Compound; Space group; System; Theory; Remark; Result
RhCl(CO)2 adsorbed on the Rh (100) facet; -; -; optB88-vdW//rev-vdW-DF2; "the same calculation in rev-vdW-DF2 missed its lab check on binding energies; some starts fell apart, so it may be short-lived"; "harmonic-oscillator adsorption free energy at 10 Pa, 200 °C -2.62 eV; harmonic-oscillator adsorption free energy at 10 Pa, 300 °C -2.34 eV; harmonic-oscillator adsorption free energy at 10 Pa, 400 °C -2.07 eV"
wurtzite AlN; P63mc; C on N's site next to Hf on Al's site, charge -1, spin 1/2, about Cs symmetry, nucleus: C with 3 Al at 1.90 to 1.91 Å and 1 Hf at 2.05 Å, part of the defect, 2.05 Å from the atom with the most spin; r2SCAN on HSE06 geometries; "rough, as it's sensitive to the k-mesh; in a test radical the isotropic part was over 25% off the all-electron value"; "isotropic HFCC for ¹³C 9.20 MHz; anisotropic ¹³C HFC A_aniso (A∥ = A_iso + 2A_aniso) 1.19 MHz"
3C-carborundum; -; phosphorus in an interstitial position, charge state +1, free-carrier scattering neglected; r2SCAN + T-matrix and Boltzmann transport; "this method missed its lab check on dopants that give free carriers; the defect's scattering is probably a little low; may not be converged in the phonon mesh; rough, as it's largely extrapolated to long waves"; phonon thermal conductivity at 300 K and a defect density of 1 × 10²¹ cm⁻³ 68.6 W/(m K)
zinc blende aluminium arsenide; -; pair made of a silicon dopant on an aluminum site and an arsenic vacancy, lowest-energy configuration for each charge state; r2SCAN meta-GGA; not checked against measurements; "lowest eigenvalue of the elastic dipole tensor in charge state 0 (positive for lattice expansion) -16.4 eV; intermediate principal elastic dipole component, charge 0 (sign convention: positive = expansive) -16.4 eV; maximum eigenvalue of the elastic dipole tensor Pij for q = 0 (positive = expansive) 1.0 eV"
a-InZnO (In:Zn = 1:3); -; "Zn atom (with a share of the trapped electrons; neighbours O at 1.91, 2.03 and 2.17 Å; nearest metal Zn at 2.55 Å; 1.9 Å from the defect) at an O vacancy holding one H (charge -1; as H on metal; the missing O was bonded to 1 In and 3 Zn; nearest metals Zn at 1.9 Å, Zn at 2.1 Å, Zn at 2.1 Å, In at 2.2 Å and Zn at 3.1 Å)"; LAK on r2SCAN geometries; "such values missed their lab check; a learned potential made the glass; it may ionize in a larger cell; metals trap two of the electrons, and in HSE06 such forms are almost never as stable as charge +1"; "C_Q(⁶⁷Zn) -24.7 MHz; EFG tensor asymmetry 0.75"
fluorine substituting for oxygen in amorphous indium gallium zinc oxide (In:Ga:Zn = 2:3:1); -; O site whose first coordination shell was Ga, Ga, Zn and In at 1.88, 2.02, 2.12 and 2.22 Å, respectively; HISS; "a learned potential made the glass; not checked against measurements; one site in one model; includes a lasting rearrangement of the glass"; Fermi level, counted upwards from the conduction band minimum, at which the ion takes two electrons and parts into a neutral O vacancy and a distant ion (charge +1) 0.50 eV
aqueous-phase scission of the molybdenum–oxygen bond in MoO2(OH)-OMoO2OH (a molecular model for MoO3) by HF; -; no added explicit waters, c(etchant) = 1 mol dm⁻³, path starting with coordination of the new group to the metal; ωB97M-V/SMD//B3LYP-D4; "this method missed its lab check; the change with temperature is unreliable; the metal has fewer neighbors than in many solids, so may react far more easily than its film; the metal may hold too few waters; ωB97M-V's barriers on metals are below measured ones; forms with a further bridge, which can be much lower, were left out"; "Gibbs free energy of activation ΔG‡ at 80 °C for the greatest climb from the reactants or any previously reached minimum 48.6 kJ/mol; log10 of the Eyring rate constant per bond (s⁻¹) at 80 °C and 1 M etchant 5.7"
Cu(111) loaded with 9.1 Cl per nm², starting from the bare surface; -; one impact of a neutral 15 eV Ar atom, incident along the normal, aimed at a point 0.1 Å from the highest atom, which is Cl, on a line that passes 0.11 Å from Cl 1.6 Å above the top and 1.10 Å from Cu 0.4 Å below the top, slab at 0 K; r2SCAN molecular dynamics; "the adsorbed layer starts crowded, so much of this may come from its strain's release; one trajectory, not a mean"; "final kinetic energy of the remaining atoms after 543 fs 3.10 eV; net potential energy gained by the end of the 543 fs simulation 3.46 eV; energy lost to the surrounding solid (modeled as damping) by the end of the simulation at 543 fs 7.65 eV"
β-Ga2O3; C2/m; Cl on O's site next to Fe on Ga's site, in its lowest form at each charge; r2SCAN meta-GGA; "the supercell may bias an open shell's anisotropy; not checked against measurements"; "minimum principal component of the elastic dipole tensor, charge state +1, Fermi level at the valence band maximum (positive for expansion) 10.5 eV; middle principal elastic dipole moment at charge +1, Fermi level at VBM (sign convention: positive expands the crystal) 12.8 eV; largest elastic dipole eigenvalue at charge +1, Fermi energy at the valence-band maximum (positive if the lattice expands) 16.7 eV"
gaseous Cu(hfac)2; -; name: bis(hexafluoroacetylacetonato)copper; ωB97M-V//ωB97X-D3(BJ); -; "proportion of C 2p character in the vertically ionised molecular orbital 52 %; proportion of O 2p character in the vertically ionised molecular orbital 41 %; RMS radius of the orbital vacated by vertical ionization 2.1 Å"
C; Fd-3m; B on C's site next to O on C's site, charge -2, C1 symmetry; r2SCAN meta-GGA; -; "oxygen–carbon bond distance in the defect center 1.344 Å; boron–oxygen bond distance in the defect center 1.445 Å; net integrated spin magnetization 1 μB"
cobalt disilicide; No. 225; He at a vacancy trap on the Co sublattice, He adjacent to 8 Si and 5 Co; r2SCAN meta-GGA; -; "He Bader charge -0.12 e; Bader atomic volume of helium 4.1 Å³"